With r2SCAN+rVV10, we obtain for monoclinic IrTiSe4 (C2/m) a Drude plasma energy ħΩ_p of 2.18 eV, an rms electron group velocity at E_F of 2.86 ×10⁵ m/s, a ρ·λ of 31.8 ×10⁻¹⁶ Ω m², a min. plasma freq. of 1.42 eV, a max. plasma freq. of 2.89 eV and a figure of merit ρλ along the optimal transport axis of 18.2 ×10⁻¹⁶ Ω m².

With DFT (r2SCAN), we obtain for tetragonal Zn4Ag3Cu (P4/mmm) a Drude plasma energy ħΩ_p of 8.65 eV, an rms electron group velocity at E_F of 13.4 ×10⁵ m/s, a ρ·λ of 9.03 ×10⁻¹⁶ Ω m², a min. plasma freq. of 8.36 eV, a max. plasma freq. of 8.79 eV and a figure of merit ρλ along the optimal transport axis of 8.58 ×10⁻¹⁶ Ω m².

With DFT (r2SCAN), we obtain for tetragonal GaPt4Sr2As3 (P-4m2) a Drude plasma energy ħΩ_p of 4.19 eV, an rms electron group velocity at E_F of 4.80 ×10⁵ m/s, a ρ·λ of 14.6 ×10⁻¹⁶ Ω m², a min. plasma freq. of 2.54 eV, a max. plasma freq. of 4.80 eV and a figure of merit ρλ along the optimal transport axis of 11.3 ×10⁻¹⁶ Ω m².

With DFT (r2SCAN), we obtain for tetragonal AlHfY (P4/nmm) a Drude plasma energy ħΩ_p of 2.70 eV, an rms electron group velocity at E_F of 2.82 ×10⁵ m/s, a ρ·λ of 20.5 ×10⁻¹⁶ Ω m², a min. plasma freq. of 2.38 eV, a max. plasma freq. of 2.85 eV and a figure of merit ρλ along the optimal transport axis of 19.3 ×10⁻¹⁶ Ω m².

Calculations on orthorhombic Sm2Te5 (Cmcm) with r2SCAN+rVV10 yield a Drude plasma energy ħΩ_p of 5.53 eV, an rms electron group velocity at E_F of 14.7 ×10⁵ m/s, a ρ·λ of 23.9 ×10⁻¹⁶ Ω m², a min. plasma freq. of 0.16 eV, a max. plasma freq. of 6.84 eV and a figure of merit ρλ along the optimal transport axis of 15.7 ×10⁻¹⁶ Ω m².

With DFT (r2SCAN), we obtain for Ca2Pd4Bi3 (Cmce) a Drude plasma energy ħΩ_p of 3.19 eV, an rms electron group velocity at E_F of 5.24 ×10⁵ m/s, a ρ·λ of 27.4 ×10⁻¹⁶ Ω m², a min. plasma freq. of 3.18 eV, a max. plasma freq. of 3.21 eV and a figure of merit ρλ along the optimal transport axis of 25.7 ×10⁻¹⁶ Ω m².

Calculations on MnNiCu2 (I4/mmm) with DFT (r2SCAN) yield a Drude plasma energy ħΩ_p of 6.10 eV, an rms electron group velocity at E_F of 6.61 ×10⁵ m/s, a ρ·λ of 9.70 ×10⁻¹⁶ Ω m², a min. plasma freq. of 5.90 eV, a max. plasma freq. of 6.49 eV and a figure of merit ρλ along the optimal transport axis of 8.73 ×10⁻¹⁶ Ω m².

Calculations on orthorhombic Ni3Sr3Si7 (Amm2) with DFT (r2SCAN) yield a Drude plasma energy ħΩ_p of 3.84 eV, an rms electron group velocity at E_F of 5.44 ×10⁵ m/s, a ρ·λ of 18.9 ×10⁻¹⁶ Ω m², a min. plasma freq. of 1.95 eV, a max. plasma freq. of 4.70 eV and a figure of merit ρλ along the optimal transport axis of 12.8 ×10⁻¹⁶ Ω m².

Calculations on hexagonal SnPtCe (P-62m) with DFT (r2SCAN) yield a Drude plasma energy ħΩ_p of 2.03 eV, an rms electron group velocity at E_F of 3.64 ×10⁵ m/s, a ρ·λ of 46.4 ×10⁻¹⁶ Ω m², a min. plasma freq. of 1.55 eV, a max. plasma freq. of 2.75 eV and a figure of merit ρλ along the optimal transport axis of 25.0 ×10⁻¹⁶ Ω m².

Calculations on orthorhombic Pd7Ca3P2 (Cmmm) with DFT (r2SCAN) yield a Drude plasma energy ħΩ_p of 3.63 eV, an rms electron group velocity at E_F of 4.08 ×10⁵ m/s, a ρ·λ of 17.1 ×10⁻¹⁶ Ω m², a min. plasma freq. of 3.54 eV, a max. plasma freq. of 3.76 eV and a figure of merit ρλ along the optimal transport axis of 15.8 ×10⁻¹⁶ Ω m².

Calculations on CaCu2Ga2 (I4/mmm) with DFT (r2SCAN) yield a Drude plasma energy ħΩ_p of 6.46 eV, an rms electron group velocity at E_F of 7.84 ×10⁵ m/s, a ρ·λ of 9.84 ×10⁻¹⁶ Ω m², a min. plasma freq. of 6.31 eV, a max. plasma freq. of 6.74 eV and a figure of merit ρλ along the optimal transport axis of 9.69 ×10⁻¹⁶ Ω m².

Calculations on Chevrel-phase Mo3S4 with DFT (r2SCAN) yield a Drude plasma energy ħΩ_p of 1.67 eV, an rms electron group velocity at E_F of 1.88 ×10⁵ m/s, a ρ·λ of 36.9 ×10⁻¹⁶ Ω m², a min. plasma freq. of 1.63 eV, a max. plasma freq. of 1.69 eV and a figure of merit ρλ along the optimal transport axis of 33.5 ×10⁻¹⁶ Ω m².

Calculations on Y2TiRh4Ge3 (P-4m2) with DFT (r2SCAN) yield a Drude plasma energy ħΩ_p of 2.92 eV, an rms electron group velocity at E_F of 3.39 ×10⁵ m/s, a ρ·λ of 20.6 ×10⁻¹⁶ Ω m², a min. plasma freq. of 2.04 eV, a max. plasma freq. of 3.27 eV and a figure of merit ρλ along the optimal transport axis of 16.5 ×10⁻¹⁶ Ω m².

With DFT (r2SCAN), we obtain for hexagonal scandium arsenide (P63/mmc) a Drude plasma energy ħΩ_p of 2.02 eV, an rms electron group velocity at E_F of 5.29 ×10⁵ m/s, a ρ·λ of 68.5 ×10⁻¹⁶ Ω m², a min. plasma freq. of 1.66 eV, a max. plasma freq. of 2.17 eV and a figure of merit ρλ along the optimal transport axis of 59.6 ×10⁻¹⁶ Ω m².

With DFT (r2SCAN), we obtain for VFe2Pd6 (C2/m) a Drude plasma energy ħΩ_p of 3.73 eV, an rms electron group velocity at E_F of 3.17 ×10⁵ m/s, a ρ·λ of 14.6 ×10⁻¹⁶ Ω m², a min. plasma freq. of 3.38 eV, a max. plasma freq. of 4.07 eV and a figure of merit ρλ along the optimal transport axis of 13.2 ×10⁻¹⁶ Ω m².

Calculations on Eu2Ni4GeSi3 (P4mm) with DFT (r2SCAN) yield a Drude plasma energy ħΩ_p of 3.65 eV, an rms electron group velocity at E_F of 3.05 ×10⁵ m/s, a ρ·λ of 12.5 ×10⁻¹⁶ Ω m², a min. plasma freq. of 2.99 eV, a max. plasma freq. of 3.94 eV and a figure of merit ρλ along the optimal transport axis of 10.9 ×10⁻¹⁶ Ω m².

Calculations on monoclinic Bi4CaSr (Pm) with r2SCAN+rVV10 yield a Drude plasma energy ħΩ_p of 4.55 eV, an rms electron group velocity at E_F of 9.17 ×10⁵ m/s, a ρ·λ of 24.6 ×10⁻¹⁶ Ω m², a min. plasma freq. of 1.61 eV, a max. plasma freq. of 5.56 eV and a figure of merit ρλ along the optimal transport axis of 17.1 ×10⁻¹⁶ Ω m².

With DFT (r2SCAN), we obtain for hexagonal SnAu6Ag (P-6m2) a Drude plasma energy ħΩ_p of 6.24 eV, an rms electron group velocity at E_F of 10.3 ×10⁵ m/s, a ρ·λ of 14.0 ×10⁻¹⁶ Ω m², a min. plasma freq. of 5.88 eV, a max. plasma freq. of 6.92 eV and a figure of merit ρλ along the optimal transport axis of 11.2 ×10⁻¹⁶ Ω m².

Calculations on rhombohedral Co9ZrY2 (R-3m) with DFT (r2SCAN) yield a Drude plasma energy ħΩ_p of 3.06 eV, an rms electron group velocity at E_F of 2.11 ×10⁵ m/s, a ρ·λ of 14.8 ×10⁻¹⁶ Ω m², a min. plasma freq. of 2.76 eV, a max. plasma freq. of 3.58 eV and a figure of merit ρλ along the optimal transport axis of 12.6 ×10⁻¹⁶ Ω m².

With DFT (r2SCAN), we obtain for MgAg8Al2 (C2/m) a Drude plasma energy ħΩ_p of 6.94 eV, an rms electron group velocity at E_F of 11.2 ×10⁵ m/s, a ρ·λ of 12.0 ×10⁻¹⁶ Ω m², a min. plasma freq. of 6.43 eV, a max. plasma freq. of 7.28 eV and a figure of merit ρλ along the optimal transport axis of 10.9 ×10⁻¹⁶ Ω m².

With DFT (r2SCAN), we obtain for triclinic Sn2Au9Ag (P-1) a Drude plasma energy ħΩ_p of 4.68 eV, an rms electron group velocity at E_F of 7.49 ×10⁵ m/s, a ρ·λ of 17.9 ×10⁻¹⁶ Ω m², a min. plasma freq. of 4.44 eV, a max. plasma freq. of 4.94 eV and a figure of merit ρλ along the optimal transport axis of 16.5 ×10⁻¹⁶ Ω m².

Calculations on orthorhombic Ir3Ba2As4 (Fmmm) with DFT (r2SCAN) yield a Drude plasma energy ħΩ_p of 1.71 eV, an rms electron group velocity at E_F of 1.92 ×10⁵ m/s, a ρ·λ of 34.2 ×10⁻¹⁶ Ω m², a min. plasma freq. of 1.36 eV, a max. plasma freq. of 2.08 eV and a figure of merit ρλ along the optimal transport axis of 24.1 ×10⁻¹⁶ Ω m².

With DFT (r2SCAN), we obtain for tetragonal AlCo2Zr2 (P4/mbm) a Drude plasma energy ħΩ_p of 2.71 eV, an rms electron group velocity at E_F of 2.32 ×10⁵ m/s, a ρ·λ of 17.6 ×10⁻¹⁶ Ω m², a min. plasma freq. of 2.45 eV, a max. plasma freq. of 3.16 eV and a figure of merit ρλ along the optimal transport axis of 14.9 ×10⁻¹⁶ Ω m².

With DFT (r2SCAN), we obtain for orthorhombic Nb2Ti3B6 (Cmmm) a Drude plasma energy ħΩ_p of 4.06 eV, an rms electron group velocity at E_F of 4.52 ×10⁵ m/s, a ρ·λ of 14.7 ×10⁻¹⁶ Ω m², a min. plasma freq. of 2.94 eV, a max. plasma freq. of 5.51 eV and a figure of merit ρλ along the optimal transport axis of 8.08 ×10⁻¹⁶ Ω m².

With DFT (r2SCAN), we obtain for Tc2Ru5Ir (Amm2) a Drude plasma energy ħΩ_p of 6.29 eV, an rms electron group velocity at E_F of 5.42 ×10⁵ m/s, a ρ·λ of 7.59 ×10⁻¹⁶ Ω m², a min. plasma freq. of 5.82 eV, a max. plasma freq. of 6.52 eV and a figure of merit ρλ along the optimal transport axis of 6.86 ×10⁻¹⁶ Ω m².

With DFT (r2SCAN), we obtain for Ba3CaPt (P41) a Drude plasma energy ħΩ_p of 1.03 eV, an rms electron group velocity at E_F of 1.72 ×10⁵ m/s, a ρ·λ of 86.6 ×10⁻¹⁶ Ω m², a min. plasma freq. of 1.02 eV, a max. plasma freq. of 1.03 eV and a figure of merit ρλ along the optimal transport axis of 84.3 ×10⁻¹⁶ Ω m².

With DFT (r2SCAN), we obtain for orthorhombic AlZn2Ti2 (Cmmm) a Drude plasma energy ħΩ_p of 3.26 eV, an rms electron group velocity at E_F of 3.70 ×10⁵ m/s, a ρ·λ of 18.7 ×10⁻¹⁶ Ω m², a min. plasma freq. of 2.49 eV, a max. plasma freq. of 4.34 eV and a figure of merit ρλ along the optimal transport axis of 11.4 ×10⁻¹⁶ Ω m².

With DFT (r2SCAN), we obtain for ScPdCuIn (F-43m) a Drude plasma energy ħΩ_p of 5.22 eV, an rms electron group velocity at E_F of 5.89 ×10⁵ m/s and a ρ·λ of 11.0 ×10⁻¹⁶ Ω m².

With DFT (r2SCAN), we obtain for triclinic Ir2Rh6Ni (P-1) a Drude plasma energy ħΩ_p of 4.49 eV, an rms electron group velocity at E_F of 2.85 ×10⁵ m/s, a ρ·λ of 7.95 ×10⁻¹⁶ Ω m², a min. plasma freq. of 4.05 eV, a max. plasma freq. of 4.88 eV and a figure of merit ρλ along the optimal transport axis of 6.59 ×10⁻¹⁶ Ω m².

Calculations on tetragonal Sn4Au3ScSr2 (P-4m2) with DFT (r2SCAN) yield a Drude plasma energy ħΩ_p of 3.66 eV, an rms electron group velocity at E_F of 5.95 ×10⁵ m/s, a ρ·λ of 24.1 ×10⁻¹⁶ Ω m², a min. plasma freq. of 1.48 eV, a max. plasma freq. of 4.36 eV and a figure of merit ρλ along the optimal transport axis of 17.4 ×10⁻¹⁶ Ω m².

Calculations on Nb5GaGe2 (I4/mcm) with DFT (r2SCAN) yield a Drude plasma energy ħΩ_p of 2.48 eV, an rms electron group velocity at E_F of 3.87 ×10⁵ m/s, a ρ·λ of 32.5 ×10⁻¹⁶ Ω m², a min. plasma freq. of 2.47 eV, a max. plasma freq. of 2.48 eV and a figure of merit ρλ along the optimal transport axis of 32.3 ×10⁻¹⁶ Ω m².

With DFT (r2SCAN), we obtain for tetragonal Mo3Nb2 (P4/mmm) a Drude plasma energy ħΩ_p of 7.59 eV, an rms electron group velocity at E_F of 8.32 ×10⁵ m/s, a ρ·λ of 7.49 ×10⁻¹⁶ Ω m², a min. plasma freq. of 7.07 eV, a max. plasma freq. of 7.84 eV and a figure of merit ρλ along the optimal transport axis of 7.04 ×10⁻¹⁶ Ω m².